Simulation summary

We ran r2SCAN on HSE06 geometries on Rh replacing In in bixbyite diindium trioxide (#206) (charge +1, spin 1/2, on the In site with 6 O at a mean 2.18 Å, about Ci symmetry, nucleus: In with 6 O at 2.13 to 2.24 Å, 3.34 Å from the atom with the most spin, mean of 2 alike) (remark: the isotropic part lacks core polarization) and found that its isotropic ¹¹⁵In hyperfine coupling a is -18.9 MHz and its axial ¹¹⁵In hyperfine coupling b (A∥ = a + 2b) is 0.30 MHz.